Computed values

* Ca2PbCl6 (P-31c, no. 163): rev-vdW-DF2 cell volume per atom 29 Å^3/atom
* CaCoF5 (C2/m), -3% biaxial strain in the (001) plane: hybrid DFT (HSE06) total magnetic moment per atom 0.0 μ_B/atom